Simulation summary

formula & case & method & remark & integrated s spin density within the atom's PAW sphere [electrons] & p-orbital spin population in the atom's PAW sphere [electrons] \\
\hline
InGaZnO₄ quenched into the amorphous state at 270 K ps⁻¹ & O atom (neighbours In at 2.06 Å (which has 4 O), In at 2.09 Å (6 O), Zn at 2.14 Å (5 O); 3.47 Å from the defect) at an O vacancy holding one H (charge 0; as H on metal; the missing O was bonded to 1 In, 1 Ga and 1 Zn; nearest metals Zn at 1.7 Å, In at 2.1 Å, Ga at 2.5 Å, Zn at 3.2 Å and Zn at 3.5 Å) & LAK on r2SCAN geometries & a learned potential made the glass; this form is never the stable one in HSE06 & 0.008 & 0.118 \\